Calculations on Cs3Cu8Se6 in C2/m with r²SCAN (remark: metallic, and in good metals electrons carry most of the heat) yield a bulk over shear modulus of 2.19, a longitudinal sound speed of 3.21 km/s, a transverse sound speed of 1.71 km/s, a mean sound speed of 1.91 km/s, a Debye temperature of 202 K and a minimum lattice thermal conductivity of 0.46 W/(m K).
Calculations on C3H10Cu2N14 in P-1 with r²SCAN+rVV10 yield a bulk over shear modulus of 2.51, a longitudinal sound speed of 3.58 km/s, a transverse sound speed of 1.82 km/s, a mean sound speed of 2.04 km/s, a Debye temperature of 283 K and a minimum lattice thermal conductivity of 0.87 W/(m K).
With r²SCAN+rVV10, we obtain for Nb2MoTe6 in C2/m (remark: metallic, and in good metals electrons carry most of the heat) a bulk over shear modulus of 1.78, a longitudinal sound speed of 3.05 km/s, a transverse sound speed of 1.73 km/s, a mean sound speed of 1.92 km/s, a Debye temperature of 191 K and a minimum lattice thermal conductivity of 0.40 W/(m K).
With r²SCAN+rVV10, we obtain for PdC10N2H10Cl2 in P-1 a bulk over shear modulus of 2.57, a longitudinal sound speed of 3.16 km/s, a transverse sound speed of 1.60 km/s, a mean sound speed of 1.79 km/s, a Debye temperature of 241 K and a minimum lattice thermal conductivity of 0.72 W/(m K).
Calculations on Sc2Cu in Pnma with r²SCAN (remark: metallic, and in good metals electrons carry most of the heat) yield a bulk over shear modulus of 2.42, a longitudinal sound speed of 5.27 km/s, a transverse sound speed of 2.72 km/s, a mean sound speed of 3.04 km/s, a Debye temperature of 336 K and a minimum lattice thermal conductivity of 0.82 W/(m K).
With r²SCAN, we obtain for Ba3CaSn3 in Cmcm (remark: metallic, and in good metals electrons carry most of the heat) a bulk over shear modulus of 1.54, a longitudinal sound speed of 3.35 km/s, a transverse sound speed of 1.98 km/s, a mean sound speed of 2.19 km/s, a Debye temperature of 192 K and a minimum lattice thermal conductivity of 0.35 W/(m K).
With r²SCAN+rVV10, we obtain for C4H9N9O5 in P-1 a bulk over shear modulus of 2.14, a longitudinal sound speed of 4.70 km/s, a transverse sound speed of 2.52 km/s, a mean sound speed of 2.82 km/s, a Debye temperature of 408 K and a minimum lattice thermal conductivity of 1.3 W/(m K).
With r²SCAN+rVV10, we obtain for TiIrSe4 in C2/m (remark: metallic, and in good metals electrons carry most of the heat) a bulk over shear modulus of 2.04, a longitudinal sound speed of 3.05 km/s, a transverse sound speed of 1.66 km/s, a mean sound speed of 1.86 km/s, a Debye temperature of 200 K and a minimum lattice thermal conductivity of 0.46 W/(m K).
Calculations on NiPt2Al4 in R-3m with r²SCAN (remark: metallic, and in good metals electrons carry most of the heat) yield a bulk over shear modulus of 3.21, a longitudinal sound speed of 5.14 km/s, a transverse sound speed of 2.41 km/s, a mean sound speed of 2.71 km/s, a Debye temperature of 329 K and a minimum lattice thermal conductivity of 0.92 W/(m K).
Calculations on Mg2PdPt9 in P4/mmm with r²SCAN (remark: metallic, and in good metals electrons carry most of the heat) yield a bulk over shear modulus of 2.65, a longitudinal sound speed of 4.37 km/s, a transverse sound speed of 2.19 km/s, a mean sound speed of 2.45 km/s, a Debye temperature of 295 K and a minimum lattice thermal conductivity of 0.79 W/(m K).
Calculations on Cr2Pd9Te in P4/mmm with r²SCAN (remark: metallic, and in good metals electrons carry most of the heat) yield a bulk over shear modulus of 3.81, a longitudinal sound speed of 4.48 km/s, a transverse sound speed of 1.98 km/s, a mean sound speed of 2.23 km/s, a Debye temperature of 267 K and a minimum lattice thermal conductivity of 0.76 W/(m K).
With r²SCAN, we obtain for Eu3RuO7 in Cmcm a bulk over shear modulus of 1.82, a longitudinal sound speed of 5.55 km/s, a transverse sound speed of 3.12 km/s, a mean sound speed of 3.47 km/s, a Debye temperature of 438 K and a minimum lattice thermal conductivity of 1.2 W/(m K).